Compound  Case  Functional  Remark  Result
restructured, hydroxylated tetragonal-phase SrTiO3(001) slab, SrO-terminated, with OH bridging pairs of Sr and lattice OH, 1.7 OH per square nanometre swapped for Br  reaction OH(surface) + HBr(g) → Br(surface) + H2O(g), 1.21 nm² cell  rev-vdW-DF2//r2SCAN+rVV10  not checked against measurements  mean energy change of the reaction on going from zero to this coverage -1.08 eV; coverage-averaged reaction energy, 0.8 nm⁻² → this coverage -1.03 eV
clean Ru(10-10) surface after uptake of 8.7 Br atoms/nm²  reaction Br(g) → Br(surface), 0.92 nm² cell  rev-vdW-DF2//r2SCAN+rVV10  r2SCAN+rVV10 missed its lab check; r2SCAN+rVV10's magnetism here may be an artefact  mean energy change of the reaction on going from zero to this coverage -3.40 eV
O-covered RuAl(110) at a coverage of 16.0 O atoms/nm², starting from the clean surface  reaction 1/2 O2(g) → O(surface), 1.00 nm² cell  rev-vdW-DF2//r2SCAN+rVV10  r2SCAN+rVV10 missed its lab check; a rebuilt layer, which a real surface needn't reach; r2SCAN+rVV10's magnetism here may be an artefact  coverage-averaged reaction energy, 12.0 nm⁻² → this coverage -4.37 eV
O-covered InP(110) at a coverage of 8.2 O atoms/nm², starting from the clean surface  reaction 1/2 O2(g) → O(surface), 1.47 nm² cell  rev-vdW-DF2//r2SCAN+rVV10  r2SCAN+rVV10 missed its lab check on metals; a rebuilt layer, which a real surface needn't reach  mean energy change of the reaction on going from zero to this coverage -3.00 eV; coverage-averaged reaction energy, 4.1 nm⁻² → this coverage -3.02 eV
Cl-covered ZrN(100) at a coverage of 2.4 Cl atoms/nm², starting from the clean surface  reaction Cl(g) → Cl(surface), 0.84 nm² cell  rev-vdW-DF2//r2SCAN+rVV10  not checked against measurements  mean energy change of the reaction on going from zero to this coverage -4.48 eV
Ge(100)-(2×1)-Cl with Cl–Ge–Ge–Cl dimers, after uptake of 1.6 O per nm²  reaction O(g) → O(surface), 1.28 nm² cell  rev-vdW-DF2//r2SCAN+rVV10  r2SCAN+rVV10 missed its lab check on metals; a rebuilt layer, which a real surface needn't reach  mean energy change of the reaction on going from zero to this coverage -5.46 eV
clean Mo(211) surface after uptake of 8.3 S atoms/nm²  reaction S(g) → S(surface), 0.97 nm² cell  r2SCAN+rVV10  this method missed its lab check; a rebuilt layer, which a real surface needn't reach; r2SCAN+rVV10's magnetism here may be an artefact  mean energy change of the reaction on going from zero to this coverage -5.92 eV
clean Rh(111) surface after uptake of 16.1 Cl atoms/nm²  reaction Cl(g) → Cl(surface), 0.75 nm² cell  RPBE//r2SCAN+rVV10  r2SCAN+rVV10 missed its lab check; a rebuilt layer, which a real surface needn't reach; r2SCAN+rVV10's magnetism here may be an artefact  mean energy change of the reaction on going from zero to this coverage -2.04 eV
4H-SiC(11-20), clean before adsorbing 22.4 F nm⁻²  reaction F(g) → F(surface), 1.07 nm² cell  HSE06//r2SCAN+rVV10  r2SCAN+rVV10 missed its lab check on metals; a rebuilt layer, which a real surface needn't reach  mean energy change of the reaction on going from zero to this coverage -4.82 eV
hydroxylated monoclinic ZrO2(001) with 7.5 μ-OH per nm², after adsorbing 5.6 HCl/nm²  reaction HCl(g) → HCl(surface, split or whole), 1.07 nm² cell  HSE06//r2SCAN+rVV10  not checked against measurements; a rebuilt layer, which a real surface needn't reach  mean energy change of the reaction on going from zero to this coverage -0.90 eV; coverage-averaged reaction energy, 3.7 nm⁻² → this coverage -0.35 eV
α-quartz SiO2(0001) slab with 9.7 F per nm², in which 2.1 O per nm² had each been exchanged for 2 F  reaction O(surface) + 2 HF(g) → 2 F(surface) + H2O(g), 1.44 nm² cell  HSE06//r2SCAN+rVV10  not checked against measurements  mean energy change of the reaction on going from zero to this coverage -0.67 eV; coverage-averaged reaction energy, 1.4 nm⁻² → this coverage -0.71 eV
O-covered GaAs(110) at a coverage of 17.7 O atoms/nm², starting from the clean surface  reaction 1/2 O2(g) → O(surface), 1.35 nm² cell  HSE06//r2SCAN+rVV10  r2SCAN+rVV10 missed its lab check on metals; a rebuilt layer, which a real surface needn't reach  mean energy change of the reaction on going from zero to this coverage -2.26 eV; coverage-averaged reaction energy, 13.3 nm⁻² → this coverage -1.98 eV
Cl-covered AlN(10-10) at a coverage of 8.6 Cl atoms/nm², starting from the clean surface  reaction HCl(g) → Cl(surface) + 1/2 H2(g), 0.93 nm² cell  r2SCAN+rVV10  not checked against measurements; a rebuilt layer, which a real surface needn't reach  mean energy change of the reaction on going from zero to this coverage -1.02 eV
initially clean α-Al2O3(0001) after 1:2 replacement of oxygen by chlorine (2.9 O nm⁻² replaced)  reaction O(surface) + 2 HCl(g) → 2 Cl(surface) + H2O(g), 1.37 nm² cell  rev-vdW-DF2//r2SCAN+rVV10  not checked against measurements; a rebuilt layer, which a real surface needn't reach  mean energy change of the reaction on going from zero to this coverage -1.63 eV; coverage-averaged reaction energy, 0.7 nm⁻² → this coverage -1.61 eV
clean Al(100) surface after uptake of 9.4 N atoms/nm²  reaction 1/2 N2(g) → N(surface), 1.27 nm² cell  rev-vdW-DF2//r2SCAN+rVV10  r2SCAN+rVV10 missed its lab check; a rebuilt layer, which a real surface needn't reach  mean energy change of the reaction on going from zero to this coverage -2.01 eV; coverage-averaged reaction energy, 6.3 nm⁻² → this coverage -2.25 eV
clean Pd(111) surface after uptake of 5.1 F atoms/nm²  reaction 1/2 F2(g) → F(surface), 0.79 nm² cell  rev-vdW-DF2//r2SCAN+rVV10  r2SCAN+rVV10 missed its lab check; its electronic state is in doubt; r2SCAN+rVV10's magnetism here may be an artefact  mean energy change of the reaction on going from zero to this coverage -2.12 eV; coverage-averaged reaction energy, 3.8 nm⁻² → this coverage -2.03 eV
O-modified Ir(111) (0.25 ML O in fcc threefold hollows, 2×2) with 11.8 F per nm² adsorbed  reaction 1/2 F2(g) → F(surface), 1.02 nm² cell  RPBE//r2SCAN+rVV10  r2SCAN+rVV10 missed its lab check; a rebuilt layer, which a real surface needn't reach; r2SCAN+rVV10's magnetism here may be an artefact  mean energy change of the reaction on going from zero to this coverage -1.82 eV; coverage-averaged reaction energy, 7.9 nm⁻² → this coverage -1.64 eV
HF-adsorbed fluorinated m-HfO2(-111) (rearranged, with surface F, 6.1 HF/nm²)  reaction HF(g) → HF(surface, split or whole), 1.31 nm² cell  r2SCAN+rVV10  not checked against measurements; a rebuilt layer, which a real surface needn't reach  mean energy change of the reaction on going from zero to this coverage -1.25 eV; coverage-averaged reaction energy, 4.6 nm⁻² → this coverage -1.11 eV
GaN(10-10) with 1.0 × 10¹⁴ NH2 cm⁻² replaced by F, starting from one NH2 per top Ga and one H per top N  reaction NH2(surface) + 1/2 F2(g) → F(surface) + 1/2 N2(g) + H2(g), 0.99 nm² cell  RPBE//r2SCAN+rVV10  not checked against measurements  mean energy change of the reaction on going from zero to this coverage -2.99 eV
initially bare Au(111), after adsorbing 6.9 F per nm²  reaction F(g) → F(surface), 0.87 nm² cell  r2SCAN+rVV10  this method missed its lab check; a rebuilt layer, which a real surface needn't reach  mean energy change of the reaction on going from zero to this coverage -2.72 eV
initially bare Nb(110), after adsorbing 26.1 O per nm²  reaction 1/2 O2(g) → O(surface), 0.92 nm² cell  r2SCAN+rVV10  this method missed its lab check; a rebuilt layer, which a real surface needn't reach  mean energy change of the reaction on going from zero to this coverage -4.68 eV; coverage-averaged reaction energy, 19.5 nm⁻² → this coverage -4.22 eV
diamond(111), with one H on each top C atom, after adsorbing 2.3 H per nm²  reaction H(g) → H(surface), 0.88 nm² cell  RPBE//r2SCAN+rVV10  r2SCAN+rVV10 missed its lab check on metals; a rebuilt layer, which a real surface needn't reach  mean energy change of the reaction on going from zero to this coverage -1.13 eV